Simulation summary

hydroxylated monoclinic HfO2(-111), with 2.3 terminal OH and 2.3 bridging OH per nm², reaction [C6H6N]* + HfCl4 → Cl* + [C6H6N]HfCl3 at a full inhibitor layer of aniline (bound by aniline + OH* → C6H6N* + H2O; 4.6 per nm²), less one molecule per cell,, 1.31 nm² cell, gas at 10 Pa; transition-state theory on HSE06-D3(BJ)//r2SCAN+rVV10 (remark: not checked against measurements; from a constrained structure, not a true saddle; the top may be a constrained point on the way into the layer; with estimated vibrations); Ea(from adsorbed state, 250 °C) in the Arrhenius rate law 0.39 eV; base-10 logarithm of the unimolecular rate constant from the adsorbed state in s⁻¹ at 250 °C 9.3; log10 of the backward rate constant (s⁻¹) at 250 °C 7.0; log10 of the probability of reaction per gas-surface collision at 250 °C -2.7